Compound, Space group, Theory, Remark, net magnetic moment μ [μ_B/atom]
LiNbO3-type FeInO3, R3c, HSE, -, 0.00
BiYBa2O6, C2/m, r²SCAN, -, 0.00
CrKCl3, P2/m, r²SCAN+rVV10, -, 0.00
Sr5CaAl2O8F2, Fmm2, r²SCAN, -, 0.00
Os5Y2B2, R-3m, GGA-PBE, -, 0.00
AlLiS2, P41212, GGA-PBE, -, 0.00
BeMnB2O6, R-3, r²SCAN+U, the magnetic order is undecided, 0.30
infinite-layer CuSrO2, P4/mmm, HSE, -, 0.00
Mo5Li4O10, C2/m, r²SCAN+U, -, 0.00
vulcanite CuTe, -, r²SCAN+rVV10, -, 0.00
SnTlAs2, P3m1, r²SCAN, -, 0.00
TlAsO3, R-3, r²SCAN, -, 0.00
Cd2VO7P, P21, r²SCAN+U, -, 0.00
LuSI, R-3m, GGA-PBE, -, 0.00
Cs2TiTeO6, Fm-3m, r²SCAN, -, 0.00
Ba2Cu4Zr3S10, C2/m, r²SCAN+rVV10, -, 0.00
Y(OH)3, Pmn21, r²SCAN+rVV10, -, 0.00
TaLi3Se4, P-43m, r²SCAN+rVV10, -, 0.00
LaNaTe4, P4/nbm, r²SCAN, -, 0.00
Co2W3Si, Fd-3m, r²SCAN, the magnetic order is undecided, 0.51
AlAgO2, P63/mmc, GGA-PBE, -, 0.00
MnNaF4, P2/c, r²SCAN+U+rVV10, the magnetic order is undecided, 0.67
tetragonal TiSrO3, I4/mcm, HSE, -, 0.00
SnInRh, F-43m, r²SCAN, -, 0.00